B2GP-PLYP-D3(BJ)//ωB97X-D3(BJ) predicts that the dissociation of VBr₂ into VBr and Br in the gas phase (remark: not checked against measurements) has a D_0 of 4.15 eV.

ωB97X-D3(BJ) predicts that gaseous SOBr⁻ (triplet, anion of: bromooxosulfur) (remark: a ground state's spin is unsure) has a harmonic frequency ω_1 (of 4 modes, lowest first) of 70 1/cm, a harmonic frequency ω_2 (of 4 modes, lowest first) of 70 1/cm, a harmonic frequency ω_3 (of 4 modes, lowest first) of 106 1/cm and a harmonic frequency ω_4 (of 4 modes, lowest first) of 1155 1/cm.